DFT results

Crystal & System & Functional & Remark & Result \\
\hline
monoclinic HfO2(010) between Mo(110) electrodes with 5.6 more O per nm² & model's 49 Hf atoms bonded to seven O in the monoclinic HfO2(010) in a stack & PBEsol on r2SCAN geometries & atoms' shifts narrowly missed their lab check; one small model of the interface; the shift's zero is unsure by a few tenths of an eV; the frozen core made Hf's shifts 21% too large in test molecules & average hafnium 4f binding-energy shift without final-state effects, measured from the mean line position in monoclinic HfO$_2$(010) at a distance of 3 to 5.5 Å from the metal 0.03 eV; minimum initial-state Hf 4f core-level shift relative to the mean line position 3 to 5.5 Å from the metal in monoclinic HfO$_2$(010) -0.44 eV; maximum initial-state Hf 4f core-level shift relative to the mean line in monoclinic HfO$_2$(010) at 3 to 5.5 Å from the metal 0.26 eV \\
non-crystalline HfO$_2$ layer over a non-crystalline In$_3$GaZn$_2$O$_8$ underlayer & model's 19 Hf atoms bonded to six O in the amorphous HfO2 in a stack & PBEsol on HSE06 geometries & atoms' shifts narrowly missed their lab check; one small model of the interface; the frozen core made Hf's shifts 21% too large in test molecules & mean initial-state Hf 4f binding energy shift relative to the average in the amorphous HfO$_2$ interior -0.05 eV; initial-state Hf 4f XPS shift (minimum, referenced to the average peak position inside the amorphous HfO$_2$ film) -0.46 eV; maximum initial-state Hf 4f binding energy minus the corresponding average inside the amorphous HfO$_2$ 0.47 eV \\
TaN(001)/m-HfO$_2$(001)/TaN(001) MIM structure & model's 2 Hf atoms bonded to five O in the monoclinic HfO2(001) in a stack & PBEsol on r2SCAN geometries & atoms' shifts narrowly missed their lab check; one small model of the interface; the stack has a lower, rebuilt form; the shift's zero is unsure by a few tenths of an eV; the frozen core made Hf's shifts 21% too large in test molecules & average hafnium 4f binding-energy shift without final-state effects, measured from the mean line position in monoclinic HfO$_2$(001) at a distance of 3 to 5.5 Å from the metal -0.35 eV; minimum initial-state Hf 4f core-level shift relative to the mean line position 3 to 5.5 Å from the metal in monoclinic HfO$_2$(001) -0.42 eV; maximum initial-state Hf 4f core-level shift relative to the mean line in monoclinic HfO$_2$(001) at 3 to 5.5 Å from the metal -0.27 eV \\
non-crystalline La$_2$O$_3$ layer over a non-crystalline HfO$_2$ underlayer & model's 2 Hf atoms bonded to eight O in the amorphous HfO2 in a stack & PBEsol on HSE06 geometries & atoms' shifts narrowly missed their lab check; one small model of the interface; the frozen core made Hf's shifts 21% too large in test molecules & mean initial-state Hf 4f binding energy shift relative to the average in the amorphous HfO$_2$ interior 0.29 eV; initial-state Hf 4f XPS shift (minimum, referenced to the average peak position inside the amorphous HfO$_2$ film) 0.26 eV; maximum initial-state Hf 4f binding energy minus the corresponding average inside the amorphous HfO$_2$ 0.32 eV \\
monoclinic HfO2(010) between Pt(111) electrodes & model's 4 Hf atoms bonded to five O and one Pt in the monoclinic HfO2(010) in a stack & PBEsol on r2SCAN geometries & atoms' shifts narrowly missed their lab check; one small model of the interface; the shift's zero is unsure by a few tenths of an eV; the frozen core made Hf's shifts 21% too large in test molecules & average hafnium 4f binding-energy shift without final-state effects, measured from the mean line position in monoclinic HfO$_2$(010) at a distance of 3 to 5.5 Å from the metal -0.02 eV; minimum initial-state Hf 4f core-level shift relative to the mean line position 3 to 5.5 Å from the metal in monoclinic HfO$_2$(010) -0.18 eV; maximum initial-state Hf 4f core-level shift relative to the mean line in monoclinic HfO$_2$(010) at 3 to 5.5 Å from the metal 0.10 eV \\
orthorhombic Hf$_{0.5}$Zr$_{0.5}$O$_2$ capacitor with W(001) electrodes and 6.0 excess oxygen atoms per nm² & model's 3 Hf atoms bonded to six O in the orthorhombic Hf0.5Zr0.5O2 in a stack & PBEsol on r2SCAN geometries & atoms' shifts narrowly missed their lab check; one small model of the interface; the stack has a lower, rebuilt form; the shift's zero is unsure by a few tenths of an eV; the frozen core made Hf's shifts 21% too large in test molecules & mean initial-state Hf 4f binding-energy shift (relative to the mean line 3 to 5.5 Å from the metal in the orthorhombic Hf0.5Zr0.5O2) -0.02 eV; lowest initial-state Hf 4f binding-energy shift (relative to the mean line 3 to 5.5 Å from the metal in the orthorhombic Hf0.5Zr0.5O2) -0.25 eV; highest initial-state Hf 4f binding-energy shift (relative to the mean line 3 to 5.5 Å from the metal in the orthorhombic Hf0.5Zr0.5O2) 0.19 eV \\
Hf0.5Zr0.5O2/SiO2 on Si(001) & model's 6 Hf atoms bonded to seven O in the amorphous Hf0.5Zr0.5O2 in a stack & PBEsol on HSE06 geometries & atoms' shifts narrowly missed their lab check; one small model of the interface; the frozen core made Hf's shifts 21% too large in test molecules & mean initial-state Hf 4f binding energy shift relative to the average in the amorphous Hf$_{0.5}$Zr$_{0.5}$O$_2$ interior -0.01 eV; initial-state Hf 4f XPS shift (minimum, referenced to the average peak position inside the amorphous Hf$_{0.5}$Zr$_{0.5}$O$_2$ film) -0.26 eV; maximum initial-state Hf 4f binding energy minus the corresponding average inside the amorphous Hf$_{0.5}$Zr$_{0.5}$O$_2$ 0.30 eV \\
(110) silicon with HfO$_2$ over an interlayer of SiO$_2$ & model's 7 Hf atoms bonded to seven O in the amorphous HfO2 in a stack & PBEsol on HSE06 geometries & atoms' shifts narrowly missed their lab check; one small model of the interface; the frozen core made Hf's shifts 21% too large in test molecules & mean initial-state Hf 4f binding energy shift relative to the average in the amorphous HfO$_2$ interior 0.15 eV; initial-state Hf 4f XPS shift (minimum, referenced to the average peak position inside the amorphous HfO$_2$ film) -0.12 eV; maximum initial-state Hf 4f binding energy minus the corresponding average inside the amorphous HfO$_2$ 0.58 eV \\